Simulation summary

| Formula | Symmetry | System | Functional | Energy difference ΔE with respect to the unstrained lattice [meV/atom] | σ_uniaxial (tensile > 0) [GPa] |
|---|---|---|---|---|---|
| trigonal PbSn2S3 | #164 | -2.25% uniaxial strain along [1-100], other dimensions held | r2SCAN | 4.197 | -2.344 |
| monoclinic MoCo2NiSi5 | #8 | +1% uniaxial strain along [001], other dimensions held | GFN1-xTB (tight binding) | 0.739 | 1.334 |
| trigonal SrCaCu2As2 | #164 | -1.5% uniaxial strain along [0001] | PET-OMAD-S (machine-learned potential) | 0.992 | -1.029 |
| cubic Si (silicon) | #206 | +3.6% uniaxial strain along [001] | MS0 | 13.76 | 6.788 |